First-principles data

An O atom (neighbours Zn at 2.00 Å (which has 4 O), Zn at 2.03 Å (4 O), In at 2.18 Å (6 O), In at 2.40 Å (6 O)) in amorphous In-Ga-Zn-O (In:Ga:Zn = 5:1:6) (defect-free quenched configuration #6) was studied in HSE06 ΔSCF on r²SCAN geometries (remark: not checked against measurements; a learned potential made the glass), where its core-level O 1s binding-energy shift (relative to its element's mean in the defect-free film) equals -0.22 eV.
A Ga atom (bonded to 4 O; 3.88 Å from the defect) at an O vacancy (charge 0; the missing O was bonded to 1 In and 2 Ga; nearest metals Ga at 1.6 Å, In at 1.7 Å, Ga at 2.2 Å, Zn at 2.9 Å and In at 3.1 Å) in amorphous In-Ga-Zn-O (In:Ga:Zn = 2:3:1) was studied in HSE06 on r²SCAN geometries (remark: such values missed their lab check; a learned potential made the glass), where its quadrupole coupling C_Q of ⁷¹Ga equals -25.0 MHz.
The band of the Si-O stretch of OH bonded to Si (the higher in wavenumber of 2 such; 3 modes per cell) at the reacting site after the step O-SiMe3* + Sn(NMe2)4 → O-Sn(NMe2)3* + SiMe3(NMe2) (earlier: SiMe3(NMe2) binds at O-H and loses NMe2 as HNMe2) on α-cristobalite SiO2(101) with 4.9 single silanols per nm² (1.6 nm² cell) was studied in r²SCAN+rVV10 (remark: the product may have lower forms), where its mean length of the stretching bonds equals 1.612 Å, its Cartesian force constant between the bond's two atoms (along the bond) equals 28.0 eV/Å² and its share of the named motion in the band equals 51 %.
Within LAK on r²SCAN geometries, an O atom (bonded to 2 In and 2 Zn at 1.97 to 2.33 Å) in a-InZnO (In:Zn = 1:5) (defect-free quenched configuration #6) (remark: such values missed their lab check; a learned potential made the glass) is found to have a quadrupole coupling C_Q of ¹⁷O of 1.58 MHz.